DFT results

Crystal & Case & Theory & Remark & ΔE$_{form}$ (ref. NH$_{3}$(g) and H$_{2}$(g)) [eV] & Change in adsorption energy relative to the clean surface (positive = weaker binding) [eV] \\
\hline
NH$_{2}$NH adsorbed on F-precovered Ru(0001) with 9.8 F atoms per nm² & periodic surface cell of 1.02 square nanometres & rev-vdW-DF2 & this method missed its lab check on clean surfaces & -0.53 & -0.57 \\